First-principles data

Cu2ZnGeTe4 in Ama2 was studied in HSE12s, where its theoretical VBM–CBM gap equals 0.0 eV.
Within PBEsol+DMFT, gamma-MnS (0.5 GPa) (remark: not the ground state) is found to have a largest lasting magnetic moment of any d shell in the paramagnetic regime of 4.444 μB and a largest instantaneous d-electron local moment of 4.494 μB.
AlB4N5 in I-4m2 (-0.5% biaxial strain in the (100) plane) was studied in TASK, where its theoretical VBM–CBM gap equals 4.4 eV.
Within WC, Cd5Sn3 in P4/mmm (at the lattice parameters of In5Sn3) (remark: doubtful) is found to have a DOS near EF (about ±0.2 eV) of 0.442 states/eV per atom.
Within SOGGA11, CHf3N2Nb in Imm2 (under uniaxial strain of -1% in the [001] direction) is found to have a DOS near EF (about ±0.2 eV) of 0.436 states/eV per atom, a total energy per atom referenced to zero strain of 1.788 meV/atom and an applied uniaxial stress (σ > 0 for tension) of -3.957 GPa.
Within HSE06, Cs3RhF6 in Fm-3m is found to have a density of 4.688 g/cc, an average nearest-neighbor distance of 2.347 Å, a lattice constant a of 9.555 Å and a minimum distance from Rh to any other atom of 1.982 Å.
Hg2NaSb2Tl in P-3m1 was studied in PBEsol, where its G_VRH equals 12.13 GPa, its isotropic Young's modulus in the Voigt–Reuss–Hill (VRH) scheme equals 31.55 GPa, its elastic modulus C11 equals 77.51 GPa, its elastic modulus C12 equals 45.41 GPa, its elastic modulus C13 equals 17.02 GPa and its elastic modulus C33 equals 16.15 GPa.
ClCsGeO6 in P312 was studied in vdW-DF3-opt2 (remark: doubtful), where its hole effective mass mh* harmonically averaged over directions equals 5.274 m0.
Cu5Ni4Sn3 in P3m1 (at the lattice parameters of Ni4Cu5Al3) was studied in PBEsol, where its DOS near EF (about ±0.4 eV) equals 0.384 states/eV per atom.
FeMgPdPt in Pmm2 was studied in PET-OMat-S (machine-learned potential), where its E_f equals -0.4 eV/atom.
Cu3Mg3Sb4 in P-43m was studied in LDA (remark: doubtful: it includes the strain energy of another functional's geometry), where its E_f equals 0.0 eV/atom.
C2SiSnTi4 in P-6m2 was studied in HISS, where its theoretical VBM–CBM gap equals 0.0 eV.
GaHf4V3 in Pmmm was studied in HSE06, where its magnetic moment per atom equals 1.0 μB/atom.
Within r2SCAN, H2Ra2S in I4/mmm is found to have an E_f of -1.2 eV/atom.
Ge3Mg2S6Zn in P2/m (3 GPa) was studied in PBEsol, where its DOS near EF (about ±0.4 eV) equals 0.061 states/eV per atom.
Pt4S5Te3 in Pm was studied in r2SCAN+D3(BJ), where its cell volume per atom equals 21 Å^3/atom.
Within Stillinger-Weber (force field), wurtzite CdS (under uniaxial strain of -0.5% in the [1-100] direction) is found to have a total energy per atom referenced to zero strain of 0.205 meV/atom and an applied uniaxial stress (σ > 0 for tension) of -0.516 GPa.
CV2 in P-3m1 (under uniaxial strain of +1.2% in the [0001] direction) was studied in HISS, where its DOS near EF (about ±0.2 eV) equals 0.301 states/eV per atom, its ⟨vF⟩ equals 3.034 10⁵ m/s, its total energy per atom referenced to zero strain equals 2.610 meV/atom and its applied uniaxial stress (σ > 0 for tension) equals 6.299 GPa.
Fe4InTi in F-43m was studied in r2SCAN (remark: doubtful), where its cell volume per atom equals 14 Å^3/atom.
Within r2SCAN, tetragonal perovskite O3SnSr (3 GPa) is found to have an electron effective mass m* of 0.31 m0.
MnRu4Pb3 in I4/mmm (+0.8% biaxial strain in the (001) plane) was studied in r2SCAN, where its DOS near EF (about ±0.4 eV) equals 0.636 states/eV per atom, its largest local magnetic moment (spin contribution) equals 4.090 μB, its total energy per atom referenced to zero strain equals 1.844 meV/atom and its ⟨σ∥⟩ (tension positive) equals 2.204 GPa.
Fe2Mo3 in P4/mmm was studied in SevenNet-l3i5 (machine-learned potential), where its elastic modulus C44 equals 71.84 GPa, its Poisson's ratio (Voigt–Reuss–Hill average) equals 0.393, its aggregate compressional wave velocity VP equals 5.264 km/s, its transverse wave speed cT in a polycrystalline solid equals 2.210 km/s and its Debye characteristic temperature from elastic data equals 310.6 K.
Ni5Pd4Pt in C2/m (at the lattice parameters of Fe4PtNi5) was studied in BEEF-vdW, where its DOS near EF (about ±0.2 eV) equals 1.381 states/eV per atom, its spin polarisation in the vicinity of the Fermi level equals -64.09 % and its largest local magnetic moment (spin contribution) equals 0.708 μB.
Within MACE-MPA-0 (machine-learned potential), SSeSrZn in R3m (remark: without LO-TO splitting) is found to have a highest Γ-point phonon frequency of 231 1/cm.